{"compound": "ZnGaPO", "space_group": "Pca21", "method": "LDA", "remark": "doubtful: it includes the strain energy of another functional's geometry", "formation energy [eV per atom]": -1.0}
{"compound": "monoclinic AgAl2O3I", "space_group": "Cm", "method": "PBEsol", "density of states within about 0.2 eV of the Fermi level [states/eV per atom]": 0.074}
{"compound": "rhombohedral BaHfAs2", "space_group": "R-3m", "method": "PBEsol", "lowest optical phonon at the zone centre (negative if imaginary) [cm⁻¹]": 83.77}
{"compound": "monoclinic Tl3TeBr", "space_group": "C2/m", "method": "r2SCAN+rVV10", "volume [Å³ per atom]": 35}
{"compound": "hexagonal TiS", "space_group": "P63/mmc", "method": "LDA", "lowest optical phonon at the zone centre (negative if imaginary) [cm⁻¹]": 262.3}
{"compound": "monoclinic SrCa5S2Se4", "space_group": "C2/m", "method": "PET-OMat-S (machine-learned potential)", "bulk modulus [GPa]": 48}
{"compound": "Cu3Si", "space_group": "P4/mmm", "system": "on the lattice of Ru3Si", "method": "LDA", "calculated band gap [eV]": 0.0}
{"compound": "rhombohedral ordered Sn0.5Si0.5Pb", "space_group": "R3m", "method": "PET-OMat-S (machine-learned potential)", "bulk modulus [GPa]": 36}
{"compound": "tetragonal MgPt5P", "space_group": "P4/mmm", "method": "OFR2", "formation energy [eV per atom]": -0.6}
{"compound": "tetragonal ZnAt2", "space_group": "I-42d", "method": "rev-vdW-DF2", "mean electron effective mass [electron masses]": 0.18}
{"compound": "tetragonal VPd2Cu", "space_group": "P4/mmm", "method": "BLYP", "formation energy [eV per atom]": -0.2}
{"compound": "hexagonal Nb6As5P", "space_group": "P-62m", "system": "cell parameters taken from Mo6As5P", "method": "r²SCAN", "mean distance to the nearest neighbour [Å]": 2.516, "mean distance from the Nb site to its 6 nearest neighbours [Å]": 2.534}
{"compound": "Cs2PtS2", "space_group": "Immm", "method": "PBEsol", "remark": "doubtful", "mean electron effective mass [electron masses]": 0.94}
{"compound": "orthorhombic LaYC4", "space_group": "Cmmm", "method": "PBEsol", "lowest optical phonon at the zone centre (negative if imaginary) [cm⁻¹]": 85.48}
{"compound": "tetragonal Rh5Ni", "space_group": "P4/mmm", "system": "uniaxially strained by +2% along [001]", "method": "HSE06", "calculated band gap [eV]": 0.0}
{"compound": "tetragonal CrRh2Sn", "space_group": "I4/mmm", "system": "uniaxially strained by +2% along [110]", "method": "r²SCAN", "volume [Å³ per atom]": 15}